Simulation summary

At the HSE06 hybrid DFT level, a (0001)-oriented surface of hexagonal K3Bi (P6_3/mmc, hexagonal) (21.7 Å thick film) shows an EA of 2.02 eV. At the PBEsol+D3(BJ) level, the (010) surface of CdTe (Pnma) (9.5 Å film) shows an EA of 3.39 eV. In the lab, CdTe (F-43m) shows an electron affinity of 4.28 eV (p-type). According to DFT (PBEsol), a (11-20)-oriented surface of BaCuBi (P-6m2, hexagonal) (9.3 Å thick film) has an EA of 2.88 eV. According to PBEsol+D3, a freestanding sheet of MgBi2Te4 has an EA of 4.25 eV. According to HSEsol, the (100) surface of EuFCl (P4/nmm) (4.0 Å film) has an EA of 1.91 eV. At the r2SCAN meta-GGA level, a (010)-oriented surface of ScBi2S4Cl (C2/m, monoclinic) (3.9 Å thick film) shows an EA of 4.25 eV. According to r2SCAN meta-GGA, a (100)-oriented surface of SrCaMgAsSb (Cmc2_1, orthorhombic) (9.0 Å thick film) has an EA of 2.78 eV. At the r2SCAN meta-GGA level, a (11-20)-oriented surface of ordered Ga0.8Al0.2As0.8Sb0.2 (R3m, rhombohedral) (8.1 Å thick film) shows an EA of 3.95 eV. At the optPBE-vdW level, a (100) film of TlCu3Se2 (about 14 Å thick, with S for the outermost Se) shows an EA of 3.90 eV. According to r2SCAN+D3(BJ)-ATM, a (100)-oriented surface of AgCd2AlSe4 (I-42m, tetragonal) (15.0 Å thick film) has an EA of 4.95 eV. According to mTASK, the (100) surface of CaAl2Se4 (I422) (3.7 Å film) has an EA of 1.26 eV. According to r2SCAN meta-GGA, a (100)-oriented surface of KLi2SbSe4 (I-42m, tetragonal) (10.5 Å thick film) has an EA of 4.26 eV. According to DFT (PBEsol), the (110) surface of CdHgS2 (I-42d) (6.2 Å film) has an EA of 4.41 eV. According to HSE06 hybrid DFT, a (11-20)-oriented surface of ordered In0.25Ga0.75P0.25As0.75 (R3m, rhombohedral) (10.1 Å thick film) has an EA of 3.95 eV. At the DFT (PBEsol) level, a sheet of CaPb2O2Cl2 shows an EA of 3.02 eV. At the HSE06 hybrid DFT level, a (10-10)-oriented surface of TiMn2O6 (P-31m, trigonal) (12.4 Å thick film) (remark: not the ground state) shows an EA of 5.18 eV. According to r2SCAN+D3(BJ), the (11-20) surface of NaIBr2 (P63/mmc) (6.9 Å film) has an EA of 4.35 eV. At the DFT (PBEsol) level, a (100)-oriented surface of CsAlTe2 (I4/mcm, tetragonal) (13.5 Å thick film) shows an EA of 3.10 eV. According to HSE06 hybrid DFT, the (100) surface of K4AgCl5 (I4) (14.3 Å film) has an EA of 1.67 eV. At the HSE06+D3 level, a freestanding sheet of HgBr2 (P-3m1, trigonal) (4-layer-thick film) shows an EA of 4.93 eV. At the BEEF-vdW level, the (11-20) surface of Ba2AuN (R3m) (6.0 Å film) shows an EA of 2.38 eV. According to DFT-LDA, a (010)-oriented surface of IrSbP (P2_1/c, monoclinic) (12.3 Å thick film) has an EA of 4.93 eV. According to vdW-DF-cx, a (10-10)-oriented surface of MgCd3Zn2S6 (P31m, trigonal) (6.0 Å thick film) has an EA of 3.67 eV. According to HISS, a (100)-oriented surface of ordered Sn0.25Ge0.75 (C2, monoclinic) (film thickness: 10.4 Å, termination: H) (remark: doubtful: this k-mesh is coarse for a metal) has an EA of 3.43 eV. According to HSE06 hybrid DFT, a (110)-oriented surface of Ag2PdSnF8 (P-1, triclinic) (11.2 Å thick film) has an EA of 4.93 eV. According to HLE16, a (010)-oriented surface of BaCuBiTe3 (P2_1/m, monoclinic) (13.2 Å thick film) has an EA of 4.18 eV. At the HSE06 hybrid DFT level, a neutral vacant sulfur site (VS) (3-fold site) in a sheet of Sb2STe2 (supercell of 40 atoms) (remark: doubtful: the cells may differ in a second way, such as a distortion that only some of them made, so their differences needn't come from the stated change) shows an EA of 4.18 eV. At the r2SCAN meta-GGA level, a (100)-oriented surface of LaCN2F (Cmcm, orthorhombic) (5.8 Å thick film) shows an EA of 1.60 eV. At the r2SCAN+rVV10 level, the (100) surface of Sr3SiO (Pnma) (3.5 Å film) shows an EA of 2.32 eV. According to r2SCAN meta-GGA, a (100)-oriented surface of Cs2OsO2Cl4 (I4/mmm, tetragonal) (14.4 Å thick film) has an EA of 4.38 eV. At the r2SCAN meta-GGA level, the (100) surface of Sc4GeO8 (C2/m) (5.0 Å film) shows an EA of 3.05 eV. According to PBEsol+D3, a (100)-oriented surface of ordered Mg0.2Hg0.8S0.2Te0.8 (I-4m2, tetragonal) (9.1 Å thick film) has an EA of 4.33 eV.